Relaxed structures from a DFT study of an O vacancy near the interface of amorphous Al2O3 on monolayer WSe2

They can include metastable forms and reference structures, such as a clean host or a free molecule. Learned potentials proposed many of the starting structures, and made any amorphous part.

A periodic cell (Al128H16O199Se64W32, charge +2), relaxed in HSE06+D3(BJ):
439
Lattice="13.1978 11.4296 0 -13.1978 11.4296 0 0 0 19.3007" pbc="T T T"
Se 0.556 0.945 1.628
Se 2.207 3.797 1.623
Se -6.025 6.635 1.633
Se 0.539 6.649 1.643
Se 3.86 6.635 1.582
Se 7.171 6.64 1.595
Se -7.675 9.51 1.581
Se -4.377 9.519 1.619
Se -1.092 9.527 1.631
Se 2.201 9.513 1.603
Se 5.508 9.522 1.589
Se 8.813 9.525 1.61
Se -9.329 12.375 1.588
Se -6.02 12.379 1.607
Se -2.727 12.378 1.649
Se 3.86 12.374 1.625
Se 7.162 12.388 1.64
Se -7.678 15.218 1.607
Se -4.381 15.233 1.64
Se 2.211 15.213 1.627
Se -2.738 18.101 1.647
Se 0.551 18.073 1.621
Se 3.87 18.053 1.593
Se 2.209 20.936 1.576
Se -1.097 20.953 1.61
Se -1.115 3.815 1.684
Se -2.742 6.669 1.726
Se 0.579 12.356 1.66
Se 10.452 12.39 1.681
Se -1.094 15.248 1.674
Se 5.517 15.214 1.651
Se 8.79 15.244 1.714
W -9.333 8.545 3.22
W 3.862 8.54 3.23
W 7.151 8.551 3.237
W -10.97 11.414 3.237
W -7.684 11.419 3.242
W 0.562 19.996 3.246
W -2.744 2.862 3.348
W 0.563 2.853 3.293
W -4.409 5.711 3.344
W -1.082 5.7 3.336
W 2.222 5.7 3.262
W 5.511 5.698 3.251
W -6.042 8.558 3.255
W -2.736 8.596 3.305
W 0.559 8.566 3.273
W -4.393 11.419 3.278
W -1.078 11.416 3.299
W 2.229 11.406 3.281
W 5.508 11.416 3.271
W 8.791 11.411 3.294
W 12.122 11.413 3.284
W -9.335 14.269 3.26
W -6.035 14.275 3.274
W -2.742 14.282 3.304
W 0.571 14.279 3.301
W 3.853 14.271 3.293
W 7.151 14.268 3.329
W -4.392 17.138 3.282
W -1.093 17.147 3.303
W 2.219 17.125 3.262
W 5.509 17.132 3.284
W -2.739 20.006 3.277
Se 0.596 0.931 4.907
Se 2.229 3.8 4.93
Se 3.872 6.649 4.9
Se 0.593 6.662 4.928
Se 7.145 6.663 4.91
Se -10.962 9.498 4.87
Se -7.71 9.511 4.883
Se -4.419 9.515 4.919
Se -1.071 9.523 4.95
Se 2.241 9.482 4.901
Se 5.494 9.489 4.889
Se 8.779 9.485 4.904
Se -9.329 12.361 4.903
Se -6.052 12.368 4.919
Se -2.743 12.366 4.942
Se 0.585 12.367 4.931
Se 3.868 12.36 4.94
Se -7.691 15.228 4.916
Se -4.402 15.232 4.944
Se 2.214 15.239 4.949
Se -2.749 18.108 4.938
Se 0.58 18.099 4.909
Se 3.854 18.095 4.906
Se -1.072 20.94 4.922
Se -1.067 3.795 4.987
Se -6.069 6.686 4.951
Se -2.738 6.69 4.969
Se 7.142 12.347 4.956
Se 10.461 12.343 4.952
Se -1.086 15.236 4.957
Se 5.49 15.234 4.958
Se 8.79 15.228 4.999
H 1.425 7.55 7.032
H 1.403 18.918 7.045
H -11.413 11.09 7.085
H 1.713 11.193 7.148
H -3.617 17.64 7.401
H -3.65 6.242 7.454
H -5.745 8.504 7.748
H 7.44 8.52 7.71
O 9.703 10.254 7.729
O -0.841 12.021 7.692
O 12.362 12.019 7.69
O -6.225 9.343 7.807
O 6.964 9.359 7.799
O -3.47 10.272 7.775
O -11.677 10.538 7.824
O 1.491 10.552 7.828
O 1.413 13.649 7.919
O -3.712 16.86 7.946
O 1.407 2.246 8.002
O -3.735 5.432 7.955
O 1.349 7.611 7.993
Al 10.628 11.815 7.954
O 1.336 19.041 8.002
O 6.895 6.124 8.145
O 4.243 7.491 8.108
Al -2.551 11.828 8.054
O 4.226 18.929 8.118
O -6.329 6.101 8.156
O 9.117 12.547 8.213
O -4.074 12.564 8.229
O -1.525 3.243 8.347
O -1.155 6.014 8.349
O -6.564 11.87 8.308
O 6.637 11.893 8.347
O -6.091 14.817 8.324
O 7.078 14.807 8.31
O -1.145 17.439 8.35
O -1.047 20.395 8.305
O -1.042 8.969 8.361
Al -5.145 10.882 8.376
Al 8.037 10.876 8.373
O -8.896 13.358 8.42
O 4.291 13.354 8.391
O -1.513 14.673 8.36
Al -0.229 2.173 8.488
O 4.425 4.714 8.521
Al -7.871 8.926 8.496
Al 5.321 8.926 8.494
Al -0.212 13.601 8.461
O 4.385 16.149 8.521
Al -0.165 21.969 8.54
O -8.958 10.3 8.626
O 4.236 10.298 8.601
Al -0.18 10.565 8.604
Al -0.307 7.392 8.727
Al -7.785 14.711 8.695
Al 5.378 14.718 8.682
Al -0.32 18.823 8.734
Al -2.264 4.744 8.819
Al -5.25 4.941 8.819
Al -2.251 16.174 8.841
Al -5.227 16.392 8.814
Al 5.388 6.297 8.885
Al 5.362 17.722 8.889
Al 2.754 7.32 9.035
Al 10.577 9.426 8.998
Al -8.117 11.835 8.988
Al 5.057 11.838 8.982
Al 2.74 18.761 9.049
Al -2.609 9.445 9.065
Al -10.555 13.44 9.121
Al 2.621 13.435 9.077
Al 8.263 13.746 9.085
Al -4.894 13.774 9.111
Al -10.73 10.287 9.375
Al 2.462 10.279 9.36
O -3.873 3.68 9.533
O -3.853 15.144 9.549
O 11.339 10.996 9.605
O -1.821 11.025 9.65
O 2.346 5.825 9.843
O -7.273 7.997 9.829
O 5.931 8.011 9.829
O -3.425 8.193 9.876
O 2.302 17.288 9.876
O -3.354 19.649 9.931
O 0.747 10.069 10.035
O 2.72 11.903 10.017
O 0.719 21.517 10.007
O -4.811 10.461 10.109
O 8.394 10.455 10.104
O -10.478 11.905 10.05
Al 3.644 4.598 10.176
O 2.907 8.665 10.201
O -0.03 13.152 10.233
Al 3.585 16.039 10.171
O 2.879 20.107 10.217
O -0.105 1.724 10.282
O 2.475 14.613 10.422
O 2.497 3.176 10.502
O 0.158 7.392 10.469
O -7.884 14.794 10.518
O 5.308 14.773 10.503
O 0.086 18.863 10.494
O 4.945 5.896 10.639
O -5.424 13.143 10.632
O 7.776 13.149 10.64
O 4.91 17.313 10.636
O -5.585 4.986 10.668
O -2.538 5.477 10.653
O -8.067 12.042 10.731
O 5.104 12.03 10.726
O -5.571 16.456 10.659
O -2.529 16.944 10.681
Al 11.909 12.029 11.022
Al 1.037 5.933 11.088
Al -4.658 8.939 11.115
Al 8.563 8.948 11.139
Al -1.221 12.124 11.149
Al 0.994 17.404 11.133
Al -3.943 4.406 11.223
Al -3.938 15.875 11.244
O 0.093 4.415 11.267
Al -2.511 7.247 11.263
O 0.062 15.875 11.267
Al -2.45 18.697 11.323
Al 0.006 9.175 11.377
Al -4.608 11.688 11.44
Al 8.571 11.686 11.433
Al 0.004 20.655 11.39
Al 0.904 2.746 11.515
Al -7.44 7.645 11.501
Al 5.758 7.629 11.497
Al -6.999 13.211 11.53
Al 6.162 13.216 11.494
Al 0.9 14.214 11.497
Al 6.013 16.147 11.549
Al -7.137 16.153 11.565
O -1.727 8.842 11.676
Al -9.626 12.035 11.674
Al 3.523 12.019 11.661
O -2.933 12.327 11.66
O 10.28 12.35 11.67
O -1.697 20.323 11.81
O -4.123 7.419 11.96
Al 3.014 8.68 11.985
O -6.283 8.898 12.021
O 6.922 8.891 12.026
O -4.072 18.894 12.014
Al 3.006 20.101 12.003
Al -1.452 4.742 12.145
O -2.718 3.46 12.181
O -0.547 10.794 12.244
O -2.747 14.887 12.164
Al -1.465 16.14 12.185
O -0.484 22.361 12.199
O 3.626 10.338 12.399
O -9.581 10.355 12.414
O 2.043 6.101 12.463
O -4.104 10.051 12.487
O 9.083 10.096 12.495
O -6.096 11.839 12.549
O 7.074 11.845 12.527
O 1.876 12.388 12.549
O -11.259 12.497 12.545
O 1.997 17.627 12.5
O -6.763 6.323 12.622
O 6.444 6.334 12.641
O -1.532 6.488 12.62
O -8.814 7.772 12.619
O 4.373 7.753 12.624
O 1.333 8.802 12.55
O -0.63 13.239 12.648
O -6.542 14.684 12.615
O 6.585 14.671 12.603
O 1.327 20.312 12.557
O -1.492 17.896 12.68
O -0.409 2.014 12.82
O -8.842 13.296 12.808
O 4.289 13.293 12.788
O 4.572 4.714 12.959
O 4.506 16.162 12.995
O -4.454 5.067 13.123
Al -5.103 6.707 13.136
Al -2.335 9.977 13.055
Al 10.79 9.973 13.143
O 1.785 14.853 13.058
O -4.434 16.531 13.106
Al -2.57 13.327 13.217
Al 10.535 13.344 13.223
Al -5.093 18.162 13.15
O 1.78 3.515 13.325
Al 0.424 0.457 13.459
Al 2.828 4.979 13.505
Al 0.33 11.889 13.473
Al -5.785 9.623 13.591
Al 7.348 9.632 13.613
Al 2.616 16.511 13.7
O -0.903 4.44 13.818
Al 4.998 6.455 13.809
O -4.424 13.602 13.774
O 8.736 13.622 13.797
Al 7.885 15.159 13.795
O -0.97 15.687 13.833
Al 4.99 17.851 13.774
Al -10.394 13.376 13.945
Al 2.729 13.353 13.884
Al -7.906 14.575 13.895
Al 5.162 14.603 13.867
Al -5.191 15.169 13.857
O -2.356 11.477 14.039
Al -9.212 10.358 14.137
Al 3.963 10.357 14.128
O 10.847 11.531 14.057
Al -5.633 12.396 14.135
Al 7.494 12.409 14.109
Al 0.179 3.132 14.192
Al -1.349 7.045 14.257
O -5.285 7.99 14.338
Al 1.213 8.908 14.296
Al -1.372 18.491 14.309
Al 1.205 20.376 14.3
O 7.89 8.015 14.351
O -2.178 8.66 14.359
Al 0.488 14.941 14.378
O -2.217 20.112 14.424
O -7.589 9.932 14.616
O 5.611 9.966 14.594
O 0.521 10.486 14.695
O 0.498 21.949 14.711
O 3.502 6.003 14.81
O -10.295 9.096 14.843
O 2.921 9.056 14.825
O -5.239 10.834 14.785
O 7.961 10.872 14.77
O -6.586 15.705 14.818
O 6.543 15.712 14.797
O 3.563 17.603 14.801
O 1.029 1.714 14.91
O -2.075 2.363 14.911
O 0.268 7.542 14.935
O -9.81 11.868 14.881
O 3.346 11.857 14.858
O -6.997 13.203 14.922
O 6.137 13.219 14.885
O 0.955 13.252 14.853
O -9.421 14.609 14.922
O 3.661 14.6 14.933
O -2.184 13.716 14.985
O 1.42 16.3 15.035
O 0.227 19.068 14.957
Al -1.922 4.138 15.279
Al -1.962 15.463 15.325
O -7.345 6.893 15.436
O 5.773 6.949 15.405
O -2.098 5.976 15.474
O -2.073 17.362 15.481
Al -2.52 12.036 15.718
Al 10.71 12.095 15.75
O -3.752 15.587 15.913
O -0.211 3.631 16.017
O -3.641 4.16 16.003
Al -5.633 7.619 16.063
Al 7.593 7.644 16.082
Al -2.594 8.903 16.102
O -0.372 15.005 16.238
Al -2.597 20.372 16.165
Al 4.364 6.34 16.328
Al 4.384 17.842 16.313
Al -7.389 10.135 16.385
Al 5.801 10.154 16.376
O -4.189 12.59 16.402
O 9.053 12.655 16.408
O -3.77 7.687 16.55
O -3.232 10.431 16.521
Al 0.222 10.502 16.518
O 9.975 10.494 16.53
Al -4.916 10.879 16.533
Al 8.281 10.925 16.514
O -0.921 11.887 16.527
Al -6.467 16.095 16.515
Al 6.587 16.143 16.48
O -3.756 19.142 16.548
Al -3.558 5.928 16.588
Al 3.063 8.917 16.644
Al 3.224 11.915 16.624
O 12.294 11.986 16.633
Al 0.291 13.228 16.646
Al 0.237 21.99 16.552
Al 0.366 1.821 16.669
Al 3.801 3.528 16.652
Al -10.132 8.959 16.659
Al -9.919 11.938 16.652
Al -7.046 13.172 16.695
Al 6.066 13.191 16.652
Al 3.618 14.888 16.689
Al 0.903 16.219 16.709
Al -3.508 17.361 16.66
O -5.405 5.94 16.791
Al 0.208 7.694 16.772
O -5.994 9.187 16.811
O 7.213 9.228 16.799
O -5.389 17.42 16.808
Al 0.222 19.227 16.778
O -1.007 8.99 16.865
O 4.102 10.354 16.936
O -1 20.51 16.909
O 5.016 4.788 16.976
O 1.367 9.084 16.967
O -9.08 10.373 16.964
O 6.64 11.599 17.039
Al -4.163 14.215 16.994
Al 8.919 14.268 17
O 4.838 16.207 16.954
O 1.381 20.592 17
O 2.34 4.17 17.112
O -6.554 11.556 17.077
O -11.62 11.909 17.122
O 1.528 11.875 17.066
O -8.811 13.31 17.147
O 4.334 13.277 17.133
O -5.968 14.505 17.232
O 7.133 14.543 17.177
Al 0.695 4.517 17.322
O 3.74 7.541 17.324
O 3.765 19.02 17.337
O 2.048 15.049 17.355
O 0.271 6.163 17.509
O 0.407 17.684 17.456
O 0.307 2.885 18.18
O -2.8 5.445 18.173
O -2.921 14.277 18.216
O -2.717 16.894 18.157
H -1.817 17.218 18.248
O -3.18 3.027 18.33
H -1.382 13.784 18.345
H -2.87 4.449 18.432
O -0.391 13.568 18.383
H -2.761 15.236 18.39
H 0.031 14.25 18.915
H 0.752 2.6 18.982
H -2.703 6.018 18.95
H 10.222 13.796 18.995

A periodic cell (Al128H16O199Se64W32, charge +1, net moment 1 μB), relaxed in HSE06+D3(BJ):
439
Lattice="13.1978 11.4296 0 -13.1978 11.4296 0 0 0 19.3007" pbc="T T T"
Se 0.676 0.869 1.645
Se 2.313 3.724 1.616
Se -5.909 6.571 1.607
Se 0.655 6.586 1.633
Se 3.974 6.566 1.58
Se 7.288 6.572 1.598
Se -10.883 9.446 1.589
Se -7.571 9.448 1.577
Se 2.314 9.449 1.589
Se -4.263 9.451 1.607
Se -0.983 9.46 1.622
Se 5.625 9.452 1.578
Se 8.934 9.454 1.609
Se -9.226 12.307 1.599
Se -5.913 12.314 1.609
Se -2.62 12.316 1.646
Se 0.684 12.297 1.647
Se 3.973 12.309 1.605
Se 7.285 12.317 1.619
Se -7.568 15.15 1.613
Se 2.318 15.153 1.618
Se 5.631 15.15 1.623
Se 0.66 18.014 1.631
Se 3.977 17.993 1.585
Se -0.982 20.891 1.624
Se -4.276 3.741 1.665
Se -0.996 3.764 1.697
Se -2.626 6.605 1.664
Se 10.576 12.319 1.658
Se -4.274 15.171 1.651
Se -0.987 15.192 1.684
Se -2.621 18.036 1.66
W -9.222 8.479 3.221
W -5.931 8.49 3.239
W 3.973 8.479 3.22
W 7.265 8.487 3.235
W -7.574 11.352 3.246
W -2.637 2.786 3.323
W 0.683 2.784 3.299
W -4.279 5.645 3.303
W 2.333 5.63 3.257
W 5.625 5.634 3.252
W -0.983 5.658 3.321
W -2.626 8.51 3.289
W 0.675 8.504 3.262
W -10.859 11.345 3.259
W -4.283 11.35 3.273
W 2.34 11.344 3.264
W 8.914 11.348 3.281
W -0.97 11.352 3.291
W 5.623 11.352 3.251
W 12.229 11.351 3.297
W -9.228 14.207 3.265
W -5.925 14.207 3.282
W -2.634 14.216 3.308
W 0.685 14.214 3.296
W 3.969 14.207 3.273
W 7.271 14.208 3.294
W -4.279 17.073 3.292
W -0.98 17.084 3.316
W 2.335 17.059 3.261
W 5.625 17.065 3.261
W -2.625 19.939 3.287
W 0.676 19.932 3.262
Se 0.702 0.869 4.924
Se 2.339 3.739 4.935
Se -5.944 6.609 4.921
Se 0.702 6.601 4.916
Se 3.981 6.589 4.894
Se 7.255 6.603 4.913
Se -10.844 9.427 4.888
Se -7.593 9.437 4.877
Se -4.306 9.437 4.905
Se 2.353 9.425 4.891
Se 5.604 9.432 4.876
Se 8.888 9.428 4.903
Se -0.964 9.452 4.934
Se -9.212 12.298 4.913
Se -5.938 12.295 4.921
Se -2.637 12.294 4.938
Se 0.699 12.298 4.921
Se 3.984 12.297 4.919
Se 7.257 12.292 4.93
Se -7.582 15.165 4.92
Se 2.336 15.168 4.94
Se 5.613 15.167 4.93
Se 0.701 18.029 4.917
Se 3.98 18.021 4.899
Se -0.963 20.877 4.935
Se -4.294 3.738 4.965
Se -0.967 3.738 4.966
Se -2.636 6.619 4.958
Se 10.561 12.288 4.951
Se -4.292 15.165 4.952
Se -0.97 15.165 4.959
Se -2.637 18.043 4.951
H 1.388 7.474 7.026
H -11.441 11.061 7.085
H 1.699 11.149 7.1
H 1.378 18.858 7.051
H -3.663 6.239 7.443
H -3.649 17.648 7.414
H -5.752 8.535 7.741
H 7.423 8.516 7.733
O -0.848 12.04 7.688
O 12.352 12.016 7.703
O -6.239 9.368 7.812
O 6.949 9.357 7.811
O -3.486 10.298 7.775
O 9.691 10.254 7.752
O -11.697 10.516 7.832
O 1.475 10.553 7.819
O -3.749 5.431 7.947
O 1.397 13.692 7.928
O 1.39 2.25 7.996
O 1.318 7.611 7.982
Al 10.62 11.812 7.981
Al -2.565 11.857 8.047
O -3.746 16.865 7.954
O 1.316 19.013 8.005
O 4.214 7.5 8.109
O 4.216 18.932 8.124
O -6.34 6.106 8.152
O 6.864 6.133 8.16
O -4.094 12.586 8.22
O 9.109 12.551 8.225
O -6.581 11.898 8.33
O 6.624 11.896 8.338
O -6.124 14.83 8.329
O 7.069 14.811 8.319
O -1.067 20.386 8.337
O -1.537 3.249 8.351
O -1.176 6.026 8.351
O -1.067 8.99 8.365
Al -5.162 10.906 8.376
Al 8.023 10.88 8.38
O -8.922 13.362 8.424
O 4.283 13.37 8.397
O -1.551 14.668 8.372
O -1.175 17.432 8.366
Al -0.243 2.176 8.492
O 4.39 4.721 8.53
Al -7.882 8.931 8.501
Al 5.3 8.933 8.495
Al -0.228 13.619 8.465
O 4.381 16.158 8.538
O -8.969 10.303 8.633
O 4.223 10.313 8.597
Al -0.197 10.582 8.595
Al -0.183 21.966 8.561
Al -0.337 7.409 8.725
Al -7.819 14.719 8.702
Al 5.374 14.728 8.699
Al -0.337 18.81 8.748
Al -2.28 4.75 8.824
Al -5.261 4.948 8.819
Al -5.26 16.4 8.828
Al 5.353 6.302 8.891
Al -2.289 16.172 8.852
Al 5.358 17.73 8.898
Al 2.72 7.335 9.032
Al 10.559 9.427 9.028
Al -8.142 11.844 9.001
Al 5.049 11.851 8.983
Al 2.727 18.753 9.05
Al -2.632 9.475 9.071
Al -10.582 13.442 9.125
Al 2.61 13.457 9.076
Al -4.93 13.78 9.11
Al 8.256 13.753 9.096
Al 2.447 10.3 9.348
Al -10.745 10.281 9.383
O -3.886 3.691 9.538
O 11.33 10.999 9.622
O -1.84 11.054 9.647
O -3.887 15.149 9.559
O -7.276 8.002 9.829
O 5.896 8.017 9.836
O 2.317 5.847 9.855
O -3.448 8.215 9.873
O 2.306 17.282 9.892
O -3.403 19.645 9.936
O 0.73 10.097 10.027
O -10.495 11.903 10.047
O 2.71 11.92 10.011
O 0.708 21.512 10.023
O -4.827 10.481 10.106
O 8.363 10.46 10.113
Al 3.605 4.609 10.189
O 2.883 8.69 10.188
O -0.041 13.169 10.235
Al 3.595 16.041 10.196
O 2.867 20.098 10.217
O -0.109 1.729 10.282
O 2.475 14.617 10.437
O 2.467 3.186 10.496
O 0.132 7.417 10.465
O -7.911 14.793 10.523
O 5.297 14.791 10.524
O 0.092 18.852 10.5
O 4.914 5.897 10.645
O -5.445 13.161 10.642
O 7.755 13.155 10.646
O -5.6 5 10.665
O -2.566 5.5 10.652
O -8.096 12.05 10.745
O 5.097 12.053 10.727
O -5.606 16.456 10.673
O -2.565 16.94 10.687
O 4.914 17.327 10.65
Al 11.905 12.048 11.05
Al 0.993 5.945 11.087
Al -4.681 8.958 11.116
Al 8.527 8.95 11.147
Al -1.241 12.15 11.149
Al 0.999 17.402 11.146
Al -3.964 4.421 11.231
O 0.043 4.428 11.236
Al -2.53 7.268 11.258
Al -3.976 15.871 11.262
O 0.053 15.882 11.282
Al -2.503 18.686 11.331
Al -0.015 9.2 11.367
Al -4.631 11.701 11.447
Al 8.551 11.691 11.439
Al -0.018 20.631 11.391
Al 0.878 2.781 11.524
Al -7.451 7.643 11.502
Al 5.725 7.63 11.501
Al -7.023 13.221 11.532
Al 6.151 13.233 11.522
Al 0.897 14.218 11.508
Al -7.176 16.148 11.573
Al 6.017 16.158 11.575
O -1.747 8.869 11.667
Al -9.662 12.021 11.685
Al 3.517 12.049 11.654
O -2.955 12.348 11.661
O 10.256 12.351 11.657
O -1.728 20.297 11.793
O -4.136 7.444 11.962
Al 3.001 8.721 11.968
O -6.304 8.912 12.018
O 6.887 8.894 12.034
O -4.123 18.885 12.021
Al 2.988 20.078 12.007
Al -1.479 4.76 12.146
O -2.733 3.467 12.162
O -0.563 10.821 12.242
O -2.772 14.9 12.18
Al -1.483 16.142 12.19
O -0.535 22.318 12.207
O -9.594 10.333 12.408
O 3.615 10.369 12.396
O 1.967 6.071 12.481
O 1.323 8.831 12.53
O -4.125 10.075 12.481
O 9.063 10.091 12.497
O -6.127 11.852 12.547
O 7.061 11.855 12.544
O -11.304 12.427 12.548
O 1.869 12.426 12.539
O 2.005 17.636 12.512
O -6.761 6.334 12.633
O 6.389 6.327 12.648
O -1.546 6.51 12.614
O -8.82 7.768 12.629
O 4.331 7.764 12.61
O -0.643 13.265 12.646
O -6.602 14.689 12.634
O 6.602 14.69 12.632
O 1.307 20.29 12.555
O -1.54 17.891 12.685
O -0.489 1.952 12.786
O -8.916 13.295 12.821
O 4.299 13.308 12.796
O 4.489 4.703 12.967
Al -2.36 10.007 13.048
O 4.518 16.172 13.009
O -4.453 5.082 13.108
Al -5.101 6.721 13.144
Al 10.783 9.973 13.131
O 1.788 14.875 13.067
O -4.496 16.525 13.126
Al -2.61 13.341 13.224
Al 10.529 13.347 13.201
Al -5.148 18.157 13.158
O 1.679 3.452 13.253
Al 0.388 0.41 13.462
Al 2.712 4.941 13.547
Al 0.32 11.922 13.467
Al -5.824 9.626 13.599
Al 7.317 9.633 13.623
Al 2.627 16.519 13.717
O -0.93 4.438 13.811
Al 4.925 6.433 13.788
O -4.472 13.619 13.778
O 8.746 13.624 13.786
O -0.982 15.705 13.843
Al 5.001 17.865 13.794
Al -10.483 13.34 13.939
Al 2.732 13.381 13.885
Al -7.997 14.574 13.897
Al 5.187 14.621 13.893
Al -5.26 15.178 13.903
Al 7.928 15.18 13.851
O -2.39 11.507 14.037
O 10.823 11.531 14.045
Al -9.237 10.335 14.132
Al 3.951 10.386 14.126
Al -5.678 12.407 14.135
Al 7.508 12.419 14.123
Al 0.036 3.042 14.197
Al -1.376 7.081 14.248
O -5.3 8.005 14.337
O -2.197 8.699 14.35
Al 1.202 8.947 14.272
Al -1.414 18.483 14.313
Al 1.19 20.336 14.3
O 7.82 8.004 14.361
Al 0.48 14.966 14.38
O -2.253 20.104 14.418
O -7.605 9.924 14.605
O 5.591 9.977 14.598
O 0.514 10.524 14.682
O 0.487 21.906 14.694
O 3.43 6.054 14.767
O -10.306 9.056 14.834
O 2.904 9.09 14.819
O -5.267 10.845 14.779
O 7.94 10.866 14.778
O 0.944 13.275 14.846
O -6.689 15.702 14.837
O 6.563 15.726 14.834
O 3.58 17.592 14.825
O 0.99 1.685 14.888
O -2.043 2.385 14.87
O 3.646 3.184 14.923
O 0.245 7.599 14.909
O -9.842 11.838 14.878
O 3.336 11.884 14.858
O -7.057 13.203 14.912
O 6.153 13.232 14.91
O 3.668 14.617 14.942
O 0.193 19.038 14.95
O -2.216 13.738 14.986
O 1.416 16.315 15.043
Al -1.962 4.174 15.285
Al -1.989 15.476 15.328
O -7.338 6.917 15.448
O 5.71 6.886 15.421
O -2.102 6.008 15.462
O -2.12 17.358 15.491
Al -2.554 12.065 15.72
Al 10.737 12.095 15.736
O -3.712 4.177 15.919
O -3.816 15.593 15.888
O -0.283 3.643 16.054
Al -5.616 7.625 16.075
Al 7.529 7.628 16.094
Al -2.615 8.937 16.094
O -0.382 15.017 16.243
Al -2.635 20.354 16.165
Al 4.253 6.337 16.299
Al 4.414 17.83 16.334
Al -7.405 10.123 16.377
Al 5.796 10.177 16.378
O -4.244 12.615 16.389
O 9.064 12.662 16.364
O -3.78 7.715 16.519
O -3.254 10.467 16.521
Al 0.208 10.543 16.503
O 9.967 10.486 16.538
Al -4.947 10.893 16.527
Al 8.29 10.948 16.513
O -0.94 11.917 16.511
O 12.332 11.99 16.542
Al -6.637 16.116 16.533
Al 6.643 16.131 16.529
O -3.816 19.123 16.533
Al 0.231 21.994 16.531
Al 3.046 8.951 16.636
Al -9.941 11.881 16.65
Al 3.223 11.944 16.627
Al 0.276 13.252 16.64
Al 0.491 1.873 16.734
Al 3.571 3.408 16.678
Al 0.966 4.765 16.693
Al -3.523 5.952 16.676
Al 0.206 7.76 16.737
Al -10.153 8.914 16.652
Al -7.107 13.173 16.683
Al 6.1 13.208 16.681
Al 3.638 14.902 16.7
Al 0.902 16.226 16.718
Al -3.585 17.344 16.653
O -5.997 9.201 16.809
O 7.168 9.212 16.808
O -5.484 17.397 16.828
Al 0.186 19.212 16.773
O -5.397 5.964 16.855
O -1.022 9.032 16.85
O 4.093 10.377 16.937
O -1.036 20.484 16.905
O 4.774 4.732 16.979
O 1.354 9.142 16.96
O -9.094 10.324 16.955
Al -4.245 14.239 16.987
Al 9.006 14.27 17.009
O 4.877 16.199 16.976
O 1.357 20.559 16.973
O -6.593 11.561 17.064
O 6.653 11.604 17.055
O -11.627 11.835 17.124
O 1.52 11.911 17.059
O -8.858 13.263 17.135
O 4.353 13.289 17.141
O 1.898 3.281 17.223
O -6.06 14.529 17.228
O 7.194 14.534 17.219
O 3.671 7.546 17.312
O 0.345 6.199 17.427
O 2.062 15.067 17.356
O 3.745 18.985 17.353
O 0.379 17.676 17.466
O -2.675 5.485 18.14
O -2.951 2.877 18.233
H -1.769 5.803 18.198
O -2.983 14.273 18.192
O -2.799 16.884 18.154
H -1.411 2.39 18.303
H -1.411 13.765 18.336
H -1.905 17.22 18.252
O -0.408 2.252 18.354
H -2.769 3.834 18.403
O -0.423 13.561 18.383
H -2.819 15.228 18.383
H -0.025 14.24 18.938
H -0.066 2.888 18.991
